formula & system & theory & remark & result \\
\hline
amorphous In-Zn oxide (In:Zn = 1:5) & Zn atom (bonded to 4 O; 2.82 Å from the defect) at an O vacancy (charge 0; the missing O was bonded to 4 Zn; nearest metals Zn at 1.7 Å, Zn at 1.9 Å, Zn at 2.1 Å, Zn at 2.8 Å and Zn at 2.9 Å) & r2SCAN & not checked against measurements; a learned potential made the glass; it may ionize in a larger cell; with the core hole its sign may differ & initial-state ΔBE(Zn 1s) vs. the Zn mean in the defect-free film 0.23 eV; ΔE$_{B}$(Zn 1s, initial state) with respect to the same site in the defect-free cell 0.29 eV \\
β-Si$_{3}$N$_{4}$(0001) with NH$_{2}$ and NH coverages of 6.0 and 6.0 nm⁻² & etch step (*N)2(*NH)SiBr + HF(g) + H2O(g) → (*N)2(*NH)SiF + HBr(g) + H2O(g) (HF replacing Br, with H2O as the proton's relay), cell area 1.50 nm² & r²SCAN+rVV10 & the saddle covers only part of the step; so low a frequency is only rough & lower limit for the imaginary reaction-coordinate frequency of the activated complex 60 cm^-1 \\